Computed values

According to DD-PBE0 on HSE06 geometries, Cd on Si's site in 4H-SiC (P63mc) (4H polytype, charge +1, spin 3/2, on the hexagonal site of Si, about C3v symmetry, nucleus: Si with 4 C at 1.86 to 1.88 Å, 1.86 Å from the atom with the most spin, mean of 3 alike, the higher in isotropic coupling's size of 2 such) (remark: the isotropic part lacks core polarization) has a ²⁹Si a<sub>iso</sub> of 6.64 MHz and a silicon-29 dipolar hyperfine coupling constant (A∥ − A<sub>iso</sub>)/2 of -0.35 MHz.

At the DD-PBE0 on HSE06 geometries level, the (P<sub>Si</sub>–Mg<sub>Si</sub>) defect complex in beta-Si<sub>3</sub>N<sub>4</sub> (No. 176) (charge +1, spin 1, about C1 symmetry, nucleus: Si with 4 N at 1.72 to 1.74 Å, 1.74 Å from the atom with the most spin) (remark: the isotropic part lacks core polarization) shows a ²⁹Si a<sub>iso</sub> of 15.1 MHz and a silicon-29 dipolar hyperfine coupling constant (A∥ − A<sub>iso</sub>)/2 of -0.18 MHz.

According to DD-PBE0 on HSE06 geometries, the (F<sub>i</sub>–Se<sub>Si</sub>) defect complex in Si-I (charge 0, spin 1/2, about Cs symmetry, nucleus: Si with 3 Si at 2.34 Å and 1 Se at 2.41 Å, 4.15 Å from the atom with the most spin) (remark: probably depends on the cell's size; sensitive to the k-mesh; the isotropic part lacks core polarization) has a ²⁹Si a<sub>iso</sub> of -3.38 MHz and a silicon-29 dipolar hyperfine coupling constant (A∥ − A<sub>iso</sub>)/2 of -6.11 MHz.

According to PBEsol on HSE06 geometries, the (La<sub>Hf</sub>–La<sub>Hf</sub>) defect complex in zircon-type HfSiO<sub>4</sub> (charge 0, spin 1, about C1 symmetry, nucleus: Si with 4 O at 1.59 to 1.65 Å, 1.65 Å from the atom with the most spin) (remark: the defect's images may have set the spin's place; the isotropic part lacks core polarization) has a ²⁹Si a<sub>iso</sub> of 9.61 MHz and a silicon-29 dipolar hyperfine coupling constant (A∥ − A<sub>iso</sub>)/2 of -0.35 MHz.